{"compound": "MoMg3N4", "space_group": "#5", "method": "r2SCAN", "mass per unit volume [g cm⁻³]": 4.52, "signed distance to the hull of all other phases (positive above) [meV per atom]": 90, "atomization energy per atom [eV atom⁻¹]": 4.65}
{"compound": "Zn2PdCo2", "space_group": "#123", "method": "r2SCAN", "formation energy from the elements [eV atom⁻¹]": -0.22}
{"compound": "BaPF", "space_group": "#11", "method": "HSE06", "calculated direct band gap [eV]": 0.73, "calculated energy gap including spin-orbit interaction [eV]": 0.73}
{"compound": "AuSr3PO2", "space_group": "#143", "method": "r2SCAN", "formation energy from the elements [eV atom⁻¹]": -2.04}
{"compound": "GaZn3N3 (001) surface", "space_group": "#10", "method": "r2SCAN", "ionization energy [eV]": 3.90}
{"compound": "BaFe8In4V2O24", "space_group": "P-3m1", "method": "r2SCAN+U", "total magnetic moment per atom [μ_B/atom]": 0.00}
{"compound": "Fe2SeS2", "space_group": "#1", "method": "r2SCAN+rVV10", "remark": "the magnetic order is undecided", "total magnetic moment per atom [μ_B/atom]": 0.02}
{"compound": "Mg3IrO5", "space_group": "Pmn21", "method": "r2SCAN", "formation energy from the elements [eV atom⁻¹]": -2.22}